Task: estimate the r²SCAN+rVV10 result for the etch step *Zn + *OH + HF(g) + H2O(g) → *Zn-F + H2O(g) + H2O(g) (HF turning OH into H2O, with H2O as the proton's relay) on hydroxylated wurtzite ZnO(10-10), with 3.0 terminal OH, 3.0 bridging OH and 3.0 H2O per nm² (computational cell spanning 1.34 nm² in the surface plane).
Answer: energy of the highest occupied state of the initial slab, referenced to vacuum -5.85 eV, lowest unoccupied level of the slab relative to the vacuum level before reaction -4.08 eV and Δμ_z per cell (TS − initial surface, z pointing out of the surface) 0.24 e Å

Q: What does r²SCAN+rVV10 give for the etch step (*O)SiF3 + CHF3(g) → *OCHF2 + SiF4(g) (CHF3 breaking the last Si-O back bond; once the site has reacted with 1 HF) on α-quartz SiO2(0001) slab terminated with 9.7 fluorine atoms per nm² (computational cell spanning 1.44 nm² in the surface plane) (remark: one edge is a state of the slab's back)?
A: The energy of the highest occupied state of the initial slab, referenced to vacuum is -9.24 eV, the lowest unoccupied level of the slab relative to the vacuum level before reaction is -2.68 eV, the E_HOMO − E_vac of the slab (after the step, any gaseous product desorbed) is -9.23 eV and the lowest unoccupied energy level of the slab relative to vacuum after the reaction step and removal of any gaseous product is -2.70 eV.

Task: estimate the r²SCAN+rVV10 result for the reaction O-H* + SnCl4 → O-SnCl3* + HCl (first ligand exchange) on hydroxylated α-phase Al2O3(0001) at 15.3 bridging OH per nm² (calculated in a cell of 1.37 square nanometers).
Answer: energy of the slab's highest occupied state with respect to vacuum prior to reaction -5.57 eV, slab LUMO energy relative to vacuum before the reaction step -0.60 eV, E_HOMO − E_vac of the slab after the reaction step with any gaseous product removed -7.13 eV and energy of the slab's lowest unoccupied state relative to the vacuum level after reaction and removal of any gas-phase product -2.82 eV

Q: What does r²SCAN+rVV10 give for the etch step (*Ge)2(*GeH)Ge(OCH3) + HF(g) → (*Ge)2GeF(OCH3) + *GeH2 (HF breaking the Ge-Ge dimer bond) on Ge(100)-(2×1):H with one H per dimer atom (computational cell spanning 1.28 nm² in the surface plane) (remark: its k-points omit Γ, so the gap may be too wide)?
A: The energy of the highest occupied state of the initial slab, referenced to vacuum is -5.00 eV and the lowest unoccupied level of the slab relative to the vacuum level before reaction is -3.62 eV.

Task: estimate the r²SCAN+rVV10 result for the reaction TiCl4 → TiCl3* + Cl* (dissociative adsorption) on bare monoclinic ZrO2(-111) (1.33 nm² cell).
Answer: energy of the slab's highest occupied state with respect to vacuum prior to reaction -6.88 eV, slab LUMO energy relative to vacuum before the reaction step -2.72 eV and change in the supercell dipole moment along the outward surface normal from the pre-reaction surface to the TS -0.65 e Å

Q: What does r²SCAN+rVV10 give for the reaction Si(SiH3)4(g) → Si(SiH3)3* + SiH3* (dissociative adsorption) at the two atoms of one dimer (bare Si and bare Si) on otherwise passivated Si(001)-(2×1):H surface (calculated in a cell of 2.36 square nanometers) (remark: its k-points omit Γ, so the gap may be too wide)?
A: The energy of the slab's highest occupied state with respect to vacuum prior to reaction is -5.15 eV and the slab LUMO energy relative to vacuum before the reaction step is -3.99 eV.

Task: estimate the r²SCAN+rVV10 result for the reaction N-H* + ZnMe2 → N-ZnMe* + CH4 (first ligand exchange) on β-Si3N4(0001) surface with 6.0 NH2/nm² and 6.0 NH/nm² (calculated in a cell of 1.50 square nanometers).
Answer: energy of the slab's highest occupied state with respect to vacuum prior to reaction -4.24 eV, slab LUMO energy relative to vacuum before the reaction step -0.55 eV and change in the supercell dipole moment along the outward surface normal from the pre-reaction surface to the TS -0.49 e Å

Task: estimate the r²SCAN+rVV10 result for the etch step H2O2(g) → H2O (near the surface, with no covalent bond to it) + O (on a further Si and a further Si), with the surface's Si-Si parted (the first reaction of H2O2 near the Si-Ge back bond of (*Ge)2(*GeH)SiH) on H-terminated Si0.5Ge0.5(100)-(2×1) with one H per dimer atom (near the site: one Ge that starts bonded to Si at 2.39, Si at 2.40, Si at 2.44 and Ge at 2.45 Å, 1.22 nm² cell) (remark: its k-points omit Γ, so the gap may be too wide; one random arrangement of the alloy).
Answer: energy of the highest occupied state of the initial slab, referenced to vacuum -5.06 eV and lowest unoccupied level of the slab relative to the vacuum level before reaction -3.38 eV